Computed values

When one impact of a neutral 6.8 eV Xe atom on adsorbate-free Pt(111) (incident at 30° from the normal, on a line that passes 2.00 Å from Pt at the top and 1.15 Å from Pt at the top, slab at 0 K, at the moment of the greatest force on the projectile) is calculated with r2SCAN molecular dynamics (remark: one trajectory, not a mean), the force on the incident particle is 10.1 eV/Å, the rNN(projectile–Pt) is 2.22 Å, the projectile depth below the topmost host atom (negative if above) is -1.63 Å and the instantaneous projectile kinetic energy is 1.86 eV.
When one impact of a neutral 50 eV Ar atom on fluorinated monoclinic HfO2(-111) surface with 18.3 F atoms per nm² (incident along the normal, on a line that passes 1.14 Å from F 1.0 Å above the top and 1.30 Å from Hf 0.5 Å below the top, slab at 0 K, at the moment of the greatest force on the projectile) is calculated with r2SCAN molecular dynamics (remark: one trajectory, not a mean), the force on the incident particle is 28.3 eV/Å, the rNN(projectile–Hf) is 1.83 Å, the projectile depth below the topmost host atom (negative if above) is -0.44 Å and the instantaneous projectile kinetic energy is 19.49 eV.
When one impact of a neutral 25 eV Ar atom on Cl-terminated Si(100)-(2×1) (one Cl per dimer atom) (incident along the normal, on a line that passes 0.51 Å from Cl 1.9 Å above the top and 0.27 Å from Si at the top, slab at 0 K, at the moment of the greatest force on the projectile) is calculated with r2SCAN molecular dynamics (remark: one trajectory, not a mean), the force on the incident particle is 31.9 eV/Å, the rNN(projectile–Cl) is 1.64 Å, the projectile depth below the topmost host atom (negative if above) is -3.25 Å and the instantaneous projectile kinetic energy is 8.49 eV.
We ran r2SCAN molecular dynamics on one impact of a neutral 8 eV He atom on adsorbate-free W(100) (incident along the normal, on a line that passes 0.81 Å from W at the top and 1.67 Å from W 1.5 Å below the top, slab at 0 K, at the moment of the greatest force on the projectile) (remark: one trajectory, not a mean) and found that its force on the incident particle is 24.2 eV/Å, its rNN(projectile–W) is 1.32 Å, its projectile depth below the topmost host atom (negative if above) is -0.94 Å and its instantaneous projectile kinetic energy is 2.22 eV.